At the HSE06 level, the (001) face of GaInCa3 (Cmcm, No. 63) (7.9 Å film) shows a work function of 3.25 eV.